First-principles data

Ti3WCN (Imm2), neutral C interstitial, 30-atom cell by LDA → near-Fermi-level density of states (DOS, window half-width ≈ 0.4 eV) 0.514 states/eV per atom
Sn2Si2CGe3 (Pmm2, no. 25), Ga(Sn) defect (next to 2 C), dopant: Ga, 12.5% by LDA → near-Fermi-level density of states (DOS, window half-width ≈ 0.4 eV) 0.165 states/eV per atom
trinickel nitride (P6322, no. 182) by GGA-PBEsol → near-Fermi-level density of states (DOS, window half-width ≈ 0.4 eV) 0.706 states/eV per atom
Au-Ag compound AuAg2 (P-3m1, no. 164), In(Ag) defect, dopant: In, 25% by PBEsol+D3 → near-Fermi-level density of states (DOS, window half-width ≈ 0.4 eV) 0.296 states/eV per atom